First-principles data

At the GGA-PBE level, Pt6CuAl (P4/mmm) shows a near-Fermi-level density of states (DOS, window half-width ≈ 0.2 eV) of 0.903 states/eV per atom.
At the vdW-DF-cx level, Ni2Ag3Cu2Ga (Pmmm) ((001) in-plane biaxial strain of -3%, no out-of-plane cell relaxation) shows a theoretical bandgap energy of 0.00 eV.